DFT results

r2SCAN+U run on monoclinic Mn1 O8 Ta1 Zr2 (C2/m) finished: mean Bader basin volume (Mn) = 8.5 Å³, mean Bader basin volume (Zr) = 10.1 Å³, mean Bader basin volume (Ta) = 9.0 Å³, mean Bader basin volume (O) = 13.4 Å³